Simulation summary

HISS gives substitutional gallium (Ga_Al) near the interface in an amorphous Al2O3-on-InGaZnO4 stack, both layers amorphous (a-Al2O3 side, 0.4 Å from interface 2, site with 4 O nearest neighbors) (remark: one site in one model; shallow levels aren't counted) a Fermi-level-independent charge state in the band gap of amorphous InGaZnO4 of 0.00 e.